Simulation summary

r2SCAN meta-GGA run on amorphous oxide with a metal composition of In:Ga:Zn = 1:3:6, O atom (bonded to 4 Zn; 2.71 Å from the defect) at an O vacancy holding one H (charge +1; as H on metal; the missing O was bonded to 1 Ga and 3 Zn; nearest metals Zn at 1.8 Å, Zn at 1.8 Å, Zn at 2.7 Å, Zn at 2.9 Å and Ga at 2.9 Å) (remark: not checked against measurements; a learned potential made the glass; includes a lasting rearrangement of the glass; without the cell's charged background, about 0.2 eV higher per unit of positive charge; with the core hole its sign may differ) finished: initial-state oxygen 1s core-electron binding energy minus its mean value in the film without defects = -0.17 eV, ΔEB(O 1s, initial state) with respect to the same site in the defect-free cell = 0.01 eV
r2SCAN meta-GGA run on a-Ga-Zn-O (cation ratio Ga:Zn = 1:2), O atom (bonded to 4 Zn; to 5 Zn without the defect; 2.86 Å from the defect) at an O vacancy holding one H (charge +1; as H on metal; the missing O was bonded to 1 Ga and 3 Zn; nearest metals Ga at 1.9 Å, Zn at 2.0 Å, Zn at 2.5 Å, Zn at 2.6 Å and Zn at 3.5 Å) (remark: not checked against measurements; a learned potential made the glass; without the cell's charged background, about 0.2 eV higher per unit of positive charge; with the core hole its sign may differ) finished: initial-state oxygen 1s core-electron binding energy minus its mean value in the film without defects = 0.21 eV, ΔEB(O 1s, initial state) with respect to the same site in the defect-free cell = -0.05 eV
r2SCAN meta-GGA run on a-In-Zn-O (cation ratio In:Zn = 5:1), O atom (bonded to 3 In and 1 Zn; 2.70 Å from the defect) at an O vacancy holding two H (charge +2; as one H on metal and a hydroxyl; the missing O was bonded to 3 In; nearest metals In at 2.0 Å, In at 2.3 Å, In at 2.7 Å, Zn at 2.8 Å and In at 3.5 Å) (remark: not checked against measurements; a learned potential made the glass; without the cell's charged background, about 0.2 eV higher per unit of positive charge; with the core hole its sign may differ) finished: initial-state oxygen 1s core-electron binding energy minus its mean value in the film without defects = 0.45 eV, ΔEB(O 1s, initial state) with respect to the same site in the defect-free cell = 0.42 eV
r2SCAN meta-GGA run on amorphous oxide with a metal composition of In:Ga:Zn = 5:1:6, O atom (bonded to 1 In and 3 Zn; 2.65 Å from the defect) at interstitial H (charge -1; as a hydroxyl; nearest metals Zn at 2.3 Å, Zn at 2.4 Å, Zn at 2.5 Å, In at 2.9 Å and Zn at 2.9 Å) (remark: not checked against measurements; a learned potential made the glass; it may ionize in a larger cell; metals trap two of the electrons, and in HSE06 such forms are almost never as stable as charge +1; includes a lasting rearrangement of the glass; without the cell's charged background, about 0.2 eV higher per unit of positive charge; with the core hole its sign may differ) finished: initial-state oxygen 1s core-electron binding energy minus its mean value in the film without defects = 0.03 eV, ΔEB(O 1s, initial state) with respect to the same site in the defect-free cell = -0.10 eV
r2SCAN meta-GGA run on a-Ga-Zn-O (cation ratio Ga:Zn = 1:1), O atom (neighbours Ga at 1.84 Å (which has 4 O), Ga at 1.89 Å (4 O), Zn at 2.03 Å (4 O)), defect-free, quenched sample 8 (remark: not checked against measurements; a learned potential made the glass) finished: initial-state oxygen 1s core-electron binding energy minus its mean value in the film without defects = 0.20 eV
r2SCAN meta-GGA run on a-In-Zn-O (cation ratio In:Zn = 2:1), O atom (bonded to 4 In; to 4 In and 1 Zn without the defect; 3.73 Å from the defect) at interstitial H (charge +1; as a hydroxyl; nearest metals In at 2.6 Å, In at 2.7 Å, In at 2.8 Å, In at 2.9 Å and In at 3.0 Å) (remark: not checked against measurements; a learned potential made the glass; without the cell's charged background, about 0.2 eV higher per unit of positive charge; with the core hole its sign may differ) finished: initial-state oxygen 1s core-electron binding energy minus its mean value in the film without defects = 0.02 eV, ΔEB(O 1s, initial state) with respect to the same site in the defect-free cell = 0.12 eV
r2SCAN meta-GGA run on amorphous In-Ga oxide (In:Ga = 2:1), O atom (bonded to 1 In and 2 Ga; 3.41 Å from the defect) at interstitial H (charge +1; as a hydroxyl; nearest metals In at 2.6 Å, Ga at 2.6 Å, In at 2.7 Å, In at 2.8 Å and In at 3.5 Å) (remark: not checked against measurements; a learned potential made the glass; without the cell's charged background, about 0.2 eV higher per unit of positive charge; with the core hole its sign may differ) finished: initial-state oxygen 1s core-electron binding energy minus its mean value in the film without defects = -0.22 eV, ΔEB(O 1s, initial state) with respect to the same site in the defect-free cell = -0.03 eV
r2SCAN meta-GGA run on amorphous oxide with a metal composition of In:Ga:Zn = 2:1:3, O atom (bonded to 2 In and 1 Ga; 2.83 Å from the defect) at an O vacancy with two H 3.6 and 3.9 Å away (charge +2; as one H on metal and a hydroxyl; the missing O was bonded to 1 In and 3 Zn; the metals nearest to the vacant site are Zn at 1.7 Å, Zn at 2.2 Å, Zn at 2.2 Å, In at 2.5 Å and Zn at 3.0 Å) (remark: not checked against measurements; a learned potential made the glass; without the cell's charged background, about 0.2 eV higher per unit of positive charge; with the core hole its sign may differ) finished: initial-state oxygen 1s core-electron binding energy minus its mean value in the film without defects = 0.19 eV, ΔEB(O 1s, initial state) with respect to the same site in the defect-free cell = 0.13 eV
r2SCAN meta-GGA run on amorphous oxide with a metal composition of In:Ga:Zn = 3:2:1, O atom (bonded to 1 In and 2 Zn; 2.82 Å from the defect) at interstitial H (charge +1; as a hydroxyl; nearest metals Ga at 2.4 Å, Zn at 2.5 Å, Ga at 2.8 Å, Zn at 2.9 Å and Ga at 3.1 Å) (remark: not checked against measurements; a learned potential made the glass; without the cell's charged background, about 0.2 eV higher per unit of positive charge; with the core hole its sign may differ) finished: initial-state oxygen 1s core-electron binding energy minus its mean value in the film without defects = -0.33 eV, ΔEB(O 1s, initial state) with respect to the same site in the defect-free cell = 0.29 eV
r2SCAN meta-GGA run on a-In-Ga-O (cation ratio In:Ga = 1:1), O atom (bonded to 2 In and 1 Ga; 2.31 Å from the defect) at interstitial H (charge -1; as a hydroxyl; nearest metals Ga at 2.6 Å, In at 2.7 Å, In at 2.9 Å, In at 2.9 Å and Ga at 2.9 Å) (remark: not checked against measurements; a learned potential made the glass; metals trap two of the electrons, and in HSE06 such forms are almost never as stable as charge +1; without the cell's charged background, about 0.2 eV higher per unit of positive charge; with the core hole its sign may differ) finished: initial-state oxygen 1s core-electron binding energy minus its mean value in the film without defects = -0.10 eV, ΔEB(O 1s, initial state) with respect to the same site in the defect-free cell = -0.20 eV
r2SCAN meta-GGA run on a-In-Ga-O (cation ratio In:Ga = 1:5), O atom (bonded to 1 In and 2 Ga; 3.03 Å from the defect) at an O vacancy holding one H (charge -1; as H on metal; the missing O was bonded to 1 In and 2 Ga; nearest metals Ga at 1.3 Å, Ga at 2.0 Å, In at 2.2 Å, Ga at 3.5 Å and Ga at 3.6 Å) (remark: not checked against measurements; a learned potential made the glass; metals trap two of the electrons, and in HSE06 such forms are almost never as stable as charge +1; without the cell's charged background, about 0.2 eV higher per unit of positive charge; with the core hole its sign may differ) finished: initial-state oxygen 1s core-electron binding energy minus its mean value in the film without defects = -0.36 eV, ΔEB(O 1s, initial state) with respect to the same site in the defect-free cell = -0.01 eV
r2SCAN meta-GGA run on amorphous oxide with a metal composition of In:Ga:Zn = 2:3:1, O atom (bonded to 2 In and 1 Ga; 2.63 Å from the defect) at an O vacancy with one H 3.4 Å away (charge -1; as H on metal; the missing O was bonded to 2 In, 1 Ga and 1 Zn; the metals nearest to the vacant site are In at 1.5 Å, In at 1.8 Å, In at 2.6 Å, In at 2.8 Å and Ga at 3.4 Å) (remark: not checked against measurements; a learned potential made the glass; metals trap two of the electrons, and in HSE06 such forms are almost never as stable as charge +1; without the cell's charged background, about 0.2 eV higher per unit of positive charge; with the core hole its sign may differ) finished: initial-state oxygen 1s core-electron binding energy minus its mean value in the film without defects = 0.08 eV, ΔEB(O 1s, initial state) with respect to the same site in the defect-free cell = 0.31 eV
r2SCAN meta-GGA run on a-Ga2O3, O atom (bonded to 3 Ga; 3.73 Å from the defect) at interstitial H (charge -1; as H on metal; nearest metals Ga at 1.6 Å, Ga at 2.8 Å, Ga at 2.9 Å, Ga at 3.0 Å and Ga at 3.2 Å) (remark: not checked against measurements; a learned potential made the glass; usually not the lowest form at this charge; without the cell's charged background, about 0.2 eV higher per unit of positive charge; with the core hole its sign may differ) finished: initial-state oxygen 1s core-electron binding energy minus its mean value in the film without defects = 0.09 eV, ΔEB(O 1s, initial state) with respect to the same site in the defect-free cell = -0.03 eV
r2SCAN meta-GGA run on amorphous In-Zn oxide (In:Zn = 1:3), O atom (bonded to 4 Zn; 3.89 Å from the defect) at an O vacancy holding two H (charge 0; as two H on metals; the missing O was bonded to 1 In and 3 Zn; nearest metals In at 2.0 Å, Zn at 2.1 Å, Zn at 2.1 Å, Zn at 2.3 Å and In at 3.3 Å) (remark: not checked against measurements; a learned potential made the glass; with the core hole its sign may differ) finished: initial-state oxygen 1s core-electron binding energy minus its mean value in the film without defects = -0.71 eV, ΔEB(O 1s, initial state) with respect to the same site in the defect-free cell = -0.11 eV
r2SCAN meta-GGA run on non-crystalline InGaZnO4 formed by cooling at 3 kelvin per picosecond, O atom (bonded to 1 In, 2 Ga and 1 Zn; 2.92 Å from the defect) at an O vacancy (charge +2; the missing O was bonded to 3 Ga; nearest metals Ga at 1.6 Å, Ga at 2.1 Å, Ga at 2.7 Å, Ga at 2.7 Å and In at 3.2 Å) (remark: not checked against measurements; a learned potential made the glass; includes a lasting rearrangement of the glass; without the cell's charged background, about 0.2 eV higher per unit of positive charge; with the core hole its sign may differ) finished: initial-state oxygen 1s core-electron binding energy minus its mean value in the film without defects = -0.20 eV, ΔEB(O 1s, initial state) with respect to the same site in the defect-free cell = -0.12 eV
r2SCAN meta-GGA run on a-In-Ga-O (cation ratio In:Ga = 1:2), O atom (bonded to 1 In and 2 Ga; 2.60 Å from the defect) at interstitial H (charge -1; as a hydroxyl; nearest metals Ga at 2.5 Å, In at 2.7 Å, Ga at 2.8 Å, Ga at 3.0 Å and In at 3.1 Å) (remark: not checked against measurements; a learned potential made the glass; metals trap two of the electrons, and in HSE06 such forms are almost never as stable as charge +1; without the cell's charged background, about 0.2 eV higher per unit of positive charge; with the core hole its sign may differ) finished: initial-state oxygen 1s core-electron binding energy minus its mean value in the film without defects = 0.04 eV, ΔEB(O 1s, initial state) with respect to the same site in the defect-free cell = -0.05 eV
r2SCAN meta-GGA run on amorphous In-Ga-Zn oxide (In:Ga:Zn = 5:1:3), O atom (bonded to 4 In; 3.57 Å from the defect) at an O vacancy holding one H (charge -1; as H on metal; the missing O was bonded to 3 In and 1 Zn; nearest metals In at 2.0 Å, In at 2.0 Å, Zn at 2.3 Å, In at 2.5 Å and In at 3.7 Å) (remark: not checked against measurements; a learned potential made the glass; it may ionize in a larger cell; metals trap two of the electrons, and in HSE06 such forms are almost never as stable as charge +1; without the cell's charged background, about 0.2 eV higher per unit of positive charge; with the core hole its sign may differ) finished: initial-state oxygen 1s core-electron binding energy minus its mean value in the film without defects = 0.00 eV, ΔEB(O 1s, initial state) with respect to the same site in the defect-free cell = -0.06 eV
r2SCAN meta-GGA run on a-In-Zn-O (cation ratio In:Zn = 1:5), O atom (bonded to 4 Zn; 3.41 Å from the defect) at interstitial H (charge +1; as a hydroxyl; nearest metals Zn at 2.4 Å, Zn at 2.4 Å, Zn at 2.6 Å, Zn at 2.6 Å and In at 2.7 Å) (remark: not checked against measurements; a learned potential made the glass; without the cell's charged background, about 0.2 eV higher per unit of positive charge; with the core hole its sign may differ) finished: initial-state oxygen 1s core-electron binding energy minus its mean value in the film without defects = 0.13 eV, ΔEB(O 1s, initial state) with respect to the same site in the defect-free cell = 0.10 eV
r2SCAN meta-GGA run on a-In-Zn-O (cation ratio In:Zn = 1:1), O atom (bonded to 2 In and 2 Zn; 2.98 Å from the defect) at interstitial H (charge -1; as H on metal; nearest metals In at 1.8 Å, In at 1.9 Å, Zn at 2.9 Å, Zn at 3.0 Å and Zn at 3.2 Å) (remark: not checked against measurements; a learned potential made the glass; usually not the lowest form at this charge; without the cell's charged background, about 0.2 eV higher per unit of positive charge; with the core hole its sign may differ) finished: initial-state oxygen 1s core-electron binding energy minus its mean value in the film without defects = -0.56 eV, ΔEB(O 1s, initial state) with respect to the same site in the defect-free cell = -0.13 eV
r2SCAN meta-GGA run on amorphous In-Ga-Zn oxide (In:Ga:Zn = 1:3:2), O atom (bonded to 2 Ga and 2 Zn; 3.16 Å from the defect) at an O vacancy holding one H (charge +1; as H on metal; the missing O was bonded to 1 Ga and 3 Zn; nearest metals Zn at 1.9 Å, Zn at 1.9 Å, Ga at 2.4 Å, Zn at 3.0 Å and Ga at 3.4 Å) (remark: not checked against measurements; a learned potential made the glass; without the cell's charged background, about 0.2 eV higher per unit of positive charge; with the core hole its sign may differ) finished: initial-state oxygen 1s core-electron binding energy minus its mean value in the film without defects = 0.66 eV, ΔEB(O 1s, initial state) with respect to the same site in the defect-free cell = -0.32 eV
r2SCAN meta-GGA run on amorphous In-Ga-Zn oxide (In:Ga:Zn = 1:2:1), O atom (bonded to 1 In, 1 Ga and 2 Zn; 3.52 Å from the defect) at an O vacancy (charge 0; the missing O was bonded to 2 Ga and 2 Zn; nearest metals Ga at 1.3 Å, Zn at 1.8 Å, Zn at 2.0 Å, Ga at 2.4 Å and Ga at 3.2 Å) (remark: not checked against measurements; a learned potential made the glass; includes a lasting rearrangement of the glass; with the core hole its sign may differ) finished: initial-state oxygen 1s core-electron binding energy minus its mean value in the film without defects = -0.20 eV, ΔEB(O 1s, initial state) with respect to the same site in the defect-free cell = -0.09 eV
r2SCAN meta-GGA run on amorphous oxide with a metal composition of In:Ga:Zn = 1:4:1, O atom (bonded to 2 Ga and 1 Zn; 2.96 Å from the defect) at an O vacancy holding one H (charge -1; as H on metal; the missing O was bonded to 2 Ga and 1 Zn; nearest metals Zn at 1.6 Å, Ga at 1.7 Å, Ga at 1.9 Å, Ga at 3.2 Å and Ga at 3.2 Å) (remark: not checked against measurements; a learned potential made the glass; metals trap two of the electrons, and in HSE06 such forms are almost never as stable as charge +1; without the cell's charged background, about 0.2 eV higher per unit of positive charge; with the core hole its sign may differ) finished: initial-state oxygen 1s core-electron binding energy minus its mean value in the film without defects = -0.36 eV, ΔEB(O 1s, initial state) with respect to the same site in the defect-free cell = -0.06 eV
r2SCAN meta-GGA run on amorphous oxide with a metal composition of In:Ga:Zn = 3:1:1, O atom (bonded to 3 In and 1 Zn; 3.35 Å from the defect) at an O vacancy (charge 0; the missing O was bonded to 4 In; nearest metals In at 1.8 Å, In at 1.9 Å, In at 2.3 Å, In at 2.8 Å and Zn at 3.8 Å) (remark: not checked against measurements; a learned potential made the glass; the structure isn't a minimum in HSE06; includes a lasting rearrangement of the glass; with the core hole its sign may differ) finished: initial-state oxygen 1s core-electron binding energy minus its mean value in the film without defects = 0.71 eV, ΔEB(O 1s, initial state) with respect to the same site in the defect-free cell = 0.14 eV
r2SCAN meta-GGA run on amorphous In-Ga-Zn oxide (In:Ga:Zn = 1:1:4), O atom (bonded to 4 Zn; 3.43 Å from the defect) at an O vacancy (charge +2; the missing O was bonded to 4 Zn; nearest metals Zn at 1.9 Å, Zn at 2.0 Å, Zn at 2.2 Å, Zn at 2.5 Å and Zn at 3.4 Å) (remark: not checked against measurements; a learned potential made the glass; includes a lasting rearrangement of the glass; without the cell's charged background, about 0.2 eV higher per unit of positive charge; with the core hole its sign may differ) finished: initial-state oxygen 1s core-electron binding energy minus its mean value in the film without defects = 0.43 eV, ΔEB(O 1s, initial state) with respect to the same site in the defect-free cell = 0.37 eV